SevenNet-0+D3(BJ) (machine-learned potential) gives a phosphorus atom occupying a sulfur lattice site in CdMgSTe (I2_12_12_1, orthorhombic) (substituted fraction x = 1/8) a substitution energy of 2.20 eV.
SOGGA11 predicts that an antimony atom occupying a tungsten lattice site in WGe2 (I4/mmm, tetragonal) (substituted fraction x = 1/9) has a substitution energy of 3.30 eV.
r2SCAN gives a manganese atom occupying a tungsten lattice site (6-fold site) in Al2W3Zr3C4 (P-3m1, trigonal) (substituted fraction x = 1/12) (remark: doubtful) a substitution energy of 0.61 eV.
r²SCAN+rVV10 gives Cu substituting for In (site 2 of 2) in ε-InSe (P-6m2) (1 in 16) (remark: doubtful) a substitution energy of 1.77 eV.
PBEsol predicts that an oxygen atom occupying a boron lattice site in IrB (P6_3/mmc, hexagonal) (substituted fraction x = 1/16) has a substitution energy of 1.90 eV.
MACE-MPA-0+D3(BJ) (machine-learned potential) gives a cadmium atom occupying a gallium lattice site (site 2 of 3) in AlGa2Sb3 (Pmm2, orthorhombic) (substituted fraction x = 1/8) a substitution energy of 0.54 eV.
HSE06 gives a tungsten atom occupying a copper lattice site (4-fold site) in Cu4O3 (I4_1/amd, tetragonal) (substituted fraction x = 1/16) (remark: doubtful: it includes the strain energy of another functional's geometry) a substitution energy of 1.23 eV.
PBEsol gives a titanium atom occupying a niobium lattice site (site 2 of 2) in α-Nb2C (Pnma, orthorhombic) (substituted fraction x = 1/16) a substitution energy of -0.08 eV.
SevenNet-l3i5 (machine-learned potential) predicts that a phosphorus atom occupying a nitrogen lattice site in TiZrN (Pmmn, orthorhombic) (substituted fraction x = 1/8) has a substitution energy of 2.24 eV.
PET-OMat-S (machine-learned potential) gives a palladium atom occupying a ruthenium lattice site (next to 1 Ag, 7 Al, 2 Co and 4 Ru) in Al5AgCoRu3 (Cm, monoclinic) (substituted fraction x = 1/9) a substitution energy of -0.20 eV.
PBEsol predicts that Ca substituting for Y in YCuO3 (Pnma) (1 in 8) has a substitution energy of 3.30 eV.
r²SCAN+SOC predicts that a strontium atom occupying a titanium lattice site in MoSi2-type PdTi2 (substituted fraction x = 1/18) (remark: doubtful: it includes the strain energy of another functional's geometry) has a substitution energy of 3.28 eV.
BEEF-vdW gives Al substituting for Ga (next to 4 N) in Ga2NP (R3m) (1 in 16) a substitution energy of -1.49 eV.
HSE06 predicts that a silver atom occupying a copper lattice site (site 1 of 2) in kesterite-type ZnCu2GeS4 (substituted fraction x = 1/8) (remark: doubtful: it includes the strain energy of another functional's geometry) has a substitution energy of 0.61 eV.
r²SCAN+SOC predicts that a zirconium atom occupying an yttrium lattice site in Co3Y2Ge (R-3m, rhombohedral) (substituted fraction x = 1/8) has a substitution energy of -0.28 eV.
r2SCAN gives Hg substituting for Zn (next to 8 Hf, 1 Pt and 5 Zn) in Hf5PtZn4 (P4/mmm) (1 in 16) a substitution energy of 0.63 eV.